DFT results

When VAlLiF₆ (No. 163) is calculated with r2SCAN+U, the largest on-site spin moment (sphere-integrated) is 2.28 μB.

When Mg3Fe2O7 (Cmc21) is calculated with r2SCAN+U, the magnetic moment is 0.00 μB/atom.

We ran r²SCAN on Sn₂InPd₄Ca (No. 166) and found that its CIELAB lightness L* is 73, its redness (a*) is 3, its colour coordinate b* is 3 and its metric chroma C*_ab is 4.

When V₃Zr₂NaO₁₂ (No. 167) is calculated with r2SCAN with spin–orbit coupling, the r2SCAN gap with SOC is 3.32 eV.

We ran r2SCAN+U on V₄MgO₁₀ (No. 6) and found that its electron effective mass at 19° from the normal to the bc plane is 2.5 m0, its effective mass m_n* for electrons 19° away from the c axis is 8.8 m0 and its effective mass of electrons along the crystallographic b axis is 10 m0.

We ran r²SCAN on RuHfGe (No. 189) and found that its density of states at the Fermi energy is 0.36 per eV per atom.

We ran r²SCAN on Ga₈Ni₃Ca₃ (No. 71) and found that its Ni 3d electron count per atom (filled states) is 8.9, its occupied Ni 3d band center relative to the Fermi level is -1.75 eV, its Ga 4s electron count per atom (filled states) is 1.2, its occupied Ga 4s band center relative to the Fermi level is -6.61 eV, its Ga 4p electron count per atom (filled states) is 2.4 and its occupied Ga 4p band center relative to the Fermi level is -3.14 eV.

We ran HSE06 on Ta₂BaS₆ (No. 12) and found that its calculated direct band gap is 2.06 eV, its calculated energy gap including spin-orbit interaction is 1.95 eV and its calculated direct band gap with SOC is 2.06 eV.